Simulation summary

| Formula | Space group | Method | Remark | r2SCAN activation energy for dissociation of adsorbed H₂ [eV] | ETS(H₂ dissociation, r²SCAN) [eV] |
|---|---|---|---|---|---|
| NiCu₁₁Ge₄ (010) | P2₁/m | DFT (r2SCAN) | on (010), next to Ni | 0.12 | -0.09 |